DFT results

compound & symmetry & theory & result \\
\hline
Cs2YGaBr6 & P21/c & r2SCAN+rVV10 & electric field gradient (EFG) V$_{zz}$ at gallium nuclei 0.31 ×10²¹ V/m²; Ga quadrupolar asymmetry parameter η$_Q$ 0.79; Ga quadrupolar coupling constant C$_Q$ (absolute value) 1.28 MHz; frequency of the uppermost Ga NQR line 0.701 MHz \\
ScZrMoO$_6$ & P4$_2$nm & r2SCAN+U & calculated smallest valence-to-conduction band separation at the same k-point 1.70 eV \\